{"formula": "NiPd₂Te₂", "sg": "Ibam", "xc": "r²SCAN", "DOS(E_F) [per eV per atom]": 0.52}
{"formula": "Au₂TiTe₃", "sg": "C2/m", "xc": "r²SCAN+rVV10", "elastic modulus c46 [GPa]": 0.2}
{"formula": "Cs₂BaNp₂O₇", "sg": "I4/mmm", "xc": "r²SCAN", "effective mass of electrons [m₀]": 6.80}
{"formula": "Au2AgSb", "sg": "Pmc21", "xc": "r²SCAN", "real part ε_1 of the complex permittivity for 633 nm light": -17, "imaginary part of the relative permittivity at 633 nm": 18}
{"formula": "Pd₄BiAs", "sg": "P2₁/m", "xc": "r²SCAN", "DOS(E_F) [per eV per atom]": 0.44}
{"formula": "ZrZn₂Ge", "sg": "I4/mmm", "xc": "r²SCAN", "Ge quadrupolar coupling magnitude [MHz]": 57.7, "highest zero-field quadrupole resonance frequency of the Ge nuclei [MHz]": 9.61}
{"formula": "LaCuFeO₄(O₂)", "sg": "P1", "xc": "r²SCAN+U", "electron mass 16° off the [11̄1̄] direction [m₀]": 10}
{"formula": "Na₃Rh₂US₆", "sg": "C2/m", "xc": "HSE06", "computed E_gap [eV]": 0.20}
{"formula": "GaHCl2", "sg": "C2/c", "xc": "r²SCAN + SOC", "valence-band spin splitting Δ_v [meV]": 0.00, "spin-splitting coefficient α_VB [eV Å]": 0.00, "conduction-band spin splitting [meV]": 0.00, "conduction-band spin-splitting coefficient α [eV Å]": 0.00}
{"formula": "CsTl₂AgTe₂", "sg": "Pmc2₁", "xc": "r²SCAN+rVV10", "DOS-weighted average of E − E_VBM over occupied Ag 4d states [eV]": -3.88, "number of electrons in occupied 5s states per Te atom": 1.8, "DOS-weighted average of E − E_VBM over occupied Te 5s states [eV]": -10.26, "number of electrons in occupied 5p states per Te atom": 4.7, "DOS-weighted average of E − E_VBM over occupied Te 5p states [eV]": -1.45}
{"formula": "NbWMo2", "sg": "Fm-3m", "xc": "r²SCAN", "unscreened plasma energy of the conduction electrons [eV]": 7.52, "energy of the lowest-lying plasmon [eV]": 10.95, "plasmonic figure of merit −ε′/ε″ at 633 nm": 0.14, "fraction of incident sunlight absorbed by an opaque specimen [%]": 35, "luminous transmittance of a 10 nm thick film [%]": 19, "average interband contribution to Im(ε) in the 800–2500 nm range": 35}
{"formula": "C₁₄H₁₈Br₂I₂N₂", "sg": "P1̄", "xc": "r²SCAN+rVV10", "elastic modulus c45 [GPa]": -4.1, "elastic modulus c46 [GPa]": 2.5, "elastic modulus c56 [GPa]": -2.3}
{"formula": "Cu₂TiS₃", "sg": "P2₁/m", "xc": "r²SCAN+rVV10", "number of electrons in occupied 3d states per Cu atom": 9.6, "DOS-weighted average of E − E_VBM over occupied Cu 3d states [eV]": -2.91, "number of electrons in occupied 3d states per Ti atom": 2.8, "DOS-weighted average of E − E_VBM over occupied Ti 3d states [eV]": -3.20, "number of electrons in occupied 3p states per S atom": 4.7, "DOS-weighted average of E − E_VBM over occupied S 3p states [eV]": -3.76}
{"formula": "Zr₅Zn₄", "sg": "P6₃/mcm", "xc": "r²SCAN", "logarithmic volume derivative of the magnetic moment": 6.47, "modulus of hydrostatic compression [GPa]": 101}
{"formula": "Zr₂Ir₃Si", "sg": "R3̄m", "case": "Mössbauer signal from 193Ir nuclei", "xc": "r²SCAN", "Ir IS vs. Ir metal [mm/s]": 0.62}
{"formula": "Rb₄P₂O₇", "sg": "P6₃/mmc", "xc": "r²SCAN shifted to the HSE06 gap", "long-wavelength refractive index": 1.53, "electronic part of the relative permittivity (ε_el)": 2.33, "index of refraction at 589 nm": 1.54, "long-wavelength birefringence": 0.002, "birefringence Δn at 589 nm": 0.002, "Abbe value": 73}